formula & system & method & remark & E_B(Ga 2p) − ⟨E_B(Ga 2p, defect-free film)⟩ [eV] \\
\hline
a-InGaZnO (In:Ga:Zn = 1:2:1) & Ga atom (neighbours O at 1.79, 1.80, 1.88 and 1.90 Å; nearest metal Ga at 3.12 Å; 2.42 Å from the defect) at interstitial H (charge +1; as a hydroxyl; nearest metals Ga at 2.4 Å, Ga at 2.5 Å, Zn at 2.9 Å, In at 3.1 Å and Ga at 3.2 Å) & HSE06 ΔSCF on r2SCAN geometries & not checked against measurements; a learned potential made the glass; without the cell's charged background, about 0.2 eV higher per unit of positive charge & 0.36 \\